First-principles data

Crystal & Symmetry & Case & Theory & Result \\
\hline
Sr-Al-Sn compound Sr3Al2Sn2 & Immm, No. 71 & (100) surface plane, 8.9 Å thick film & PBEsol & surface formation energy 0.89 J m-2 \\
TlLi2AsI6 & R-3, No. 148 & - & PBEsol & stiffness matrix element C13 7.20 GPa; stiffness matrix element C33 15.57 GPa; stiffness matrix element C44 7.26 GPa; Poisson's ratio νH in the Hill approximation 0.246; polycrystalline longitudinal elastic wave velocity vl 2.202 km s⁻¹; transverse elastic wave velocity in the polycrystal 1.279 km s⁻¹ \\
AlCaSiH(11-20) slab & P3m1, No. 156 & 8.2 Å thick film & PBEsol & surface formation energy 1.03 J m-2 \\
MgPd2Cu & I4/mmm & Cd substituting for Pd (site 1 of 2), 1 in 16 & r2SCAN & ΔE_sub 0.89 eV \\